a-GeS2, reaction Ge-S + HCl → Ge-Cl + H-S of one molecule with one Ge-S bond, for one representative 2.27 Å Ge–S bond, attacked Ge coordinated by 4 S, leaving S by 2 Ge, Ge–S–Ge angle 82° / rev-vdW-DF2 on r²SCAN+rVV10 geometries (remark: not checked against measurements; a learned potential made the glass) / encounter complex energy relative to the infinitely separated molecule and glass -0.34 eV
amorphous SiBCN with 8% H (modelled as Si28B24N54C8H10), reaction Si-C + CH3OH → Si-OCH3 + H-C of one molecule with one Si-C bond, at one 1.82 Å bond picked for a low transition state, with the attacked Si bonded to 3 N and 1 C, and the leaving C to 1 B and 2 Si at angles of 106° and 133° to the bond / rev-vdW-DF2 on r²SCAN+rVV10 geometries (remark: not checked against measurements; the glass is a bond-switching model; other bonds change too; this glass's gap and easiest reactions may be those of defects; counted from a lower form of the glass) / encounter complex energy relative to the infinitely separated molecule and glass -0.73 eV